Calculated properties

Cd8 Li1 Ni4 [I4/mmm, no. 139] by r2SCAN (remark: the crystal is unstable) -> energy given off on taking up solid Mg 0.95 eV per Mg atom
BaMg5Bi4 [P-3m1] by r2SCAN -> energy given off on taking up solid Mg 0.00 eV per Mg atom, mass that the first step takes up as Mg 0.0 %